r2SCAN on r2SCAN+rVV10 geometries predicts that an N atom (in C2CoNO3; bonded to O and Co) of the adsorbed product of the step Co(CO)3(NO) → Co(CO)2(NO)* + CO on β-Si3N4(0001) surface with 6.0 NH2 and 6.0 NH groups per nm² (coverage = 0.67/nm2) (remark: the product may have lower forms) has an atoms-in-molecules (AIM) charge on N in the ground state of 0.13 e.
r²SCAN gives a Zn atom (neighbours O at 1.89, 2.06 and 2.08 Å; H at 1.74 Å; nearest metal Zn at 2.94 Å; 1.74 Å from the defect) at an O vacancy holding two H (charge +2; as one H on metal and a hydroxyl; the missing O was bonded to 1 In and 2 Zn; nearest metals Zn at 1.7 Å, In at 2.1 Å, Zn at 2.5 Å, In at 3.4 Å and In at 3.5 Å) in amorphous In-Zn oxide (In:Zn = 2:1) (remark: such values missed their lab check; a learned potential made the glass) a ⁶⁷Zn quadrupole coupling C_Q (eQV_zz/h) of -16.4 MHz and an electric field gradient asymmetry parameter of 0.56.
r2SCAN on r2SCAN+rVV10 geometries gives intact adsorbed NMe3 on (OH + H)/Si(100)-(2×1) (one pair per dimer, all OH on one side of the row) (coverage = 0.85/nm2) (remark: the surface is metastable, as it has a lower form) a vacuum-level shift upon adsorption (vs. the adsorbate-free surface) of -0.46 eV.
HSE gives the Al_Hf-W_Hf associate in m-hafnium dioxide (most stable geometry for each charge state) (remark: not checked against measurements) a relaxation volume in charge state +1 with the Fermi level at the valence band maximum of -9.5 Å^3, a relaxation volume at charge +1, Fermi level at the bottom of the conduction band of -9.4 Å^3, a biaxial strain coefficient of the formation energy ((001) plane, tensile strain positive) in charge state +1, Fermi energy at the valence-band maximum of 303 meV/% and a dE^f/dε under [100] uniaxial tension, charge state +1, EF = EV of 107 meV/%.
PBE0-D3(BJ)//ωB97X-D3(BJ) predicts that the reactant complex of the gas-phase protolysis Cu(P(CH3)3)(acac) + HCl → Cu(P(CH3)3)Cl + Hacac (singlet; Hacac: acetylacetone (enol), acac: acetylacetonate) (remark: not checked against measurements) has a H − H(separated reactants) at 298 K of -67.1 kJ mol⁻¹.
r2SCAN on HSE06 geometries gives the Mg_Hf-Ti_Hf associate in HfZrO4 (hafnium zirconate) (space group Pc, No. 7) (polar orthorhombic phase, Hf and Zr in alternate (001) planes, charge -1, spin 1/2, about C1 symmetry, nucleus: O with 2 Zr at 2.04 to 2.15 Å and 1 Hf at 2.15 Å, 2.81 Å from the atom with the most spin) (remark: this charge is never the stable one) an electric quadrupole interaction constant eQV_zz/h of O-17 of 2.05 MHz and a local spin population from Voronoi analysis of 0.026 electrons.
r²SCAN gives an In atom (bonded to 5 O; 3.65 Å from the defect) at two interstitial H from a split H2 (charge 0; as one H on metal and a hydroxyl; the metals nearest to either H are Zn at 1.6 Å, Ga at 2.4 Å, Zn at 2.5 Å, Ga at 2.6 Å and Zn at 2.7 Å) in low-density amorphous InGaZnO4 (5.53 g/cm³) (remark: such values missed their lab check, which had only other elements; a learned potential made the glass) a quadrupole coupling constant C_Q of ¹¹⁵In of 122 MHz and an electric field gradient asymmetry parameter of 0.46.
r2SCAN+rVV10 gives the reaction O-Cu(dmap)* + H2O → O-Cu(OH)* + Hdmap (co-reactant's ligand exchange; following O-H* + Cu(dmap)2 → O-Cu(dmap)* + Hdmap; the grafted Cu is bonded to one O and one OH of the surface; dmap = 1-dimethylamino-2-propoxo) on low-cristobalite SiO2(101) with 4.9 single silanol groups per square nanometre (1.63 nm² surface cell) (remark: the reference surface relaxed to a lower form) a QTAIM (Bader) charge of the reacting Cu atom at the transition state of 1.14 e, a QTAIM (Bader) charge of the reacting N atom at the transition state of -1.03 e and a QTAIM (Bader) charge of the reacting H atom at the transition state of 0.63 e.